hexagonal WHfS₄ (No. 187)
functional: AM05+SOC
calculated band gap: 0.00 eV

rhombohedral Cd₂Zn₂S₃Te (No. 160)
functional: HSE06 hybrid DFT
calculated band gap: 0.52 eV

tetragonal Ca₂BeN₂ (No. 139)
functional: DD-RSH-CAM
calculated band gap: 2.52 eV

rhombohedral CsAuF₆ (No. 148), biaxially strained by -2% in the (10-10) plane
functional: r2SCAN meta-GGA
calculated band gap: 2.92 eV

Ga2AlP2As (P3m1), +2.4% biaxial strain in the (0001) plane
functional: DSH
calculated band gap: 1.95 eV

monoclinic SnSi₃O₈ (No. 12)
functional: B3LYP
calculated band gap: 5.80 eV

BeZnTe2 (R3m), +2.4% biaxial strain in the (0001) plane
functional: r2SCAN0
calculated band gap: 3.62 eV

tetragonal AlP (No. 136)
functional: RS-DDH
calculated band gap: 2.52 eV
experiment: AlP (F-43m): band gap 2.5 eV (0 K)

hexagonal Hf₂ZnN (No. 194)
functional: AM05
calculated band gap: 0.00 eV

tetragonal La₃MgN (No. 123), cell parameters taken from La₃ZnN
functional: r2SCAN meta-GGA
calculated band gap: 0.00 eV

WSTe (R3m), at 0.5 GPa
functional: HSE06@PBE
calculated band gap: 0.95 eV

tetragonal NbVF₆ (No. 139)
functional: r2SCAN meta-GGA
calculated band gap: 0.56 eV

tetragonal La₂TiNbGe₂ (No. 115)
functional: HISS
calculated band gap: 0.00 eV

RbAlSe2 (I4/mcm)
functional: evGW@r2SCAN
calculated band gap: 5.00 eV

tetragonal Ti₃Zn₂Ga (No. 123)
functional: r2SCAN meta-GGA
calculated band gap: 0.00 eV

monoclinic Rb₂KTlBr₄ (No. 10), cell parameters taken from Rb₂KTlI₄
functional: N12
calculated band gap: 3.78 eV